PET-OMat-S (machine-learned potential) predicts that Mg4Ta2Pd3Pt3 [P4/mmm] has an elastic constant C44 of 79.72 GPa, a Poisson's ratio (Hill average) of 0.320, a longitudinal speed of sound in a polycrystal of 4.068 km/s, a transverse speed of sound in a polycrystal of 2.092 km/s and an elastic Debye temperature of 275.9 K.
WC predicts that Cu8Ru [I4/mmm] has a density of states within about 0.2 eV of the Fermi level of 0.661 states/eV per atom.
optPBE-vdW gives the Ru-Ir-Co compound Ru2Ir9Co [P4/mmm] a calculated band gap of 0.00 eV.
WC gives the Ni-Au compound Ni4Au3 [I4/mmm] a net moment of 0.28 μB/atom.